DFT results

gaseous WF5(NCO) (name: pentafluoro(isocyanato)tungsten) was studied in ωB97M-V//ωB97X-D3(BJ), where its energy change of the cation on relaxation from the neutral geometry equals -1.04 eV and its energy of the relaxed anion relative to the anion at the neutral geometry equals -0.44 eV. Within transition-state theory on optB88-vdW//r²SCAN+rVV10, MoCl5 adsorbed on a full inhibitor layer of CF3COOH (bound by CF3COOH + NH2* → C2O2F3* + NH3; 3.4 per nm²) on non-crystalline Si3N4 with 4.3 surface NH2 and 4.3 surface NH per square nanometer (1.16 nm² supercell, gas pressure 10 Pa) (remark: not checked against measurements; one patch of a glass that a learned potential made; the slab has a lower form; with estimated vibrations) is found to have a log₁₀ of the equilibrium fractional surface coverage of the undissociated molecule at 400 °C, reactions excluded of -7.4.